Crystal; Case; Functional; Remark; Result
amorphous HfO2 with 6.7 OH/nm²; "reaction O-[C2H6ClSi]* + Hf(NMe2)4 → O-Hf(NMe2)3* + [C2H6ClSi]NMe2 (Hf(NMe2)4 = tetrakis(dimethylamido)hafnium) at a full inhibitor layer of dichlorodimethylsilane (bound by SiMe2Cl2 + H* → SiC2H6Cl* + HCl; 3.3 per nm²), less one molecule per cell,, 1.19 nm² surface unit cell"; optB88-vdW//r²SCAN+rVV10; "not checked against measurements; an unconfirmed saddle; one patch of a glass that a learned potential made"; "ΔE_TS (vs. separated reactants) 0.71 eV; barrier height measured from the adsorbed state 1.70 eV"
W(110) (clean surface); "reaction [C2H5S]* + HfCl4 → Cl* + [C2H5S]HfCl3* at a full inhibitor layer of diethyl sulfide (bound by Et2S → C2H5S* + C2H5*; 2.7 per nm²), 1.48 nm² surface unit cell"; optB88-vdW//r²SCAN+rVV10; "not checked against measurements; the top may be a constrained point on the way into the layer"; ΔE_TS (vs. separated reactants) -0.25 eV
Ru(0001) (clean surface); "reaction Ru(acac)3 → Ru(acac)2* + acac* (Ru(acac)3 = tris(acetylacetonato)ruthenium) at a full inhibitor layer of butanethiol (bound by BuSH → C4H9S* + ½ H2; 5.7 per nm²), 1.57 nm² surface unit cell"; optB88-vdW//r²SCAN+rVV10; "not checked against measurements; a surface atom is drawn up, over an unknown barrier; from a constrained structure, not a true saddle"; "ΔE_TS (vs. separated reactants) 5.73 eV; barrier height measured from the adsorbed state 6.77 eV; ΔE‡ shift of the TS level by the inhibitor (inhibited − uninhibited, best site on each) 8.64 eV"
Cu(110) (clean surface); "reaction [C6H5N]H* + Hf(NMe2)4 → [C6H5N]Hf(NMe2)3* + HNMe2 (Hf(NMe2)4 = tetrakis(dimethylamido)hafnium) at a full inhibitor layer of aniline (bound by aniline → C6H6N* + ½ H2; 3.7 per nm²), 1.08 nm² surface unit cell"; r²SCAN+rVV10; "not checked against measurements; a lower path may exist; an unconfirmed saddle"; "ΔE_TS (vs. separated reactants) 1.11 eV; barrier height measured from the adsorbed state 1.90 eV"
amorphous SiO2 with 4.1 OH/nm²; "reaction [C8H17O3P]H* + Hf(NMe2)4 → [C8H17O3P]Hf(NMe2)3* + HNMe2 (Hf(NMe2)4 = tetrakis(dimethylamido)hafnium) at a full inhibitor layer of octylphosphonic acid (bound by OctPO3H2 + OH* → PC8H18O3* + H2O; 4.1 per nm²), 1.45 nm² surface unit cell"; ωB97M-V//r²SCAN+rVV10; "not checked against measurements; one patch of a glass that a learned potential made; the slab has a lower form"; "ΔE_TS (vs. separated reactants) 0.54 eV; barrier height measured from the adsorbed state 1.50 eV"
bare TiN(100) surface; "reaction Ru(EtCp)2 → C14H17Ru* + H* (by C-H scission, on the surface's metal atoms; Ru(EtCp)2 = bis(ethylcyclopentadienyl)ruthenium) at a full inhibitor layer of p-toluidine (bound by toluidine → C7H8N* + ½ H2; 5.6 per nm²), 1.78 nm² surface unit cell"; optB88-vdW//r²SCAN+rVV10; "not checked against measurements; a surface atom is drawn up, over an unknown barrier; from a constrained structure, not a true saddle; its electronic state is in doubt"; "ΔE_TS (vs. separated reactants) 6.57 eV; barrier height measured from the adsorbed state 7.32 eV; ΔE‡ shift of the TS level by the inhibitor (inhibited − uninhibited, best site on each) 6.36 eV"